Simulation summary

CaTa3ON5 in P1 by r²SCAN → density ρ 9.12 g/cm^3, formation energy ΔE$_{cp}$ relative to the most competing phases 59 meV/atom, cohesion energy 6.88 eV per atom
CoS in R3m by r²SCAN → density ρ 5.74 g/cm^3, formation energy ΔE$_{cp}$ relative to the most competing phases 142 meV/atom, cohesion energy 4.21 eV per atom, D(E$_F$) 0.36 per eV per atom; vs measured: CoS (P63/mmc): density 5.95 g/cm³, cohesive energy 4.1 eV per atom
GaSb(BO3)2 in R-3 by rev-vdW-DF2 → net spin moment 0.0 μ_B/atom
CuAu-ordered GaAlN$_2$ in P$\bar{4}$m2, #115, temperature: 300 by r²SCAN → lattice thermal conductivity along the most conductive direction at 300 K (BTE, r2SCAN) 158.48 W/m·K, lattice contribution to the thermal conductivity at 300 K (directional average, single isotope per element, r2SCAN + BTE) 154.78 W/m·K, four-phonon (4ph) share of scattering among the phonons responsible for heat transport at 300 K from the Peierls–Boltzmann equation in r2SCAN 2.1 %, thermal-conductivity-weighted median phonon mean free path at 300 K from r2SCAN BTE calculations 326.0 nm, lattice thermal conductivity along the a axis at 300 K from the Boltzmann transport equation with r2SCAN 158.48 W/m·K, r2SCAN lattice thermal conductivity κ$_L$ in the b direction at 300 K from the phonon Boltzmann equation 158.48 W/m·K
ThRu$_3$Si$_2$ in P6$_3$/mcm, #193 by r²SCAN → formation energy per atom -0.8 eV per atom
RbAuO$_2$ in Pmmm, #47 by HSE06 → calculated band gap 2.9 eV
CsInSb$_4$ in C2, #5, temperature: 600, bands: hse06, carriers: electrons, doping: 19 by r2SCAN's bands fitted to HSE06's (with spin-orbit coupling) → band-gap energy of the bands employed, from HSE06 with spin-orbit coupling (SOC) 1.43 eV
Ag2Ni2Mn3FePd2(PO4)6 in C2 by r2SCAN+U → density ρ 4.83 g/cm^3, formation energy ΔE$_{cp}$ relative to the most competing phases 23 meV/atom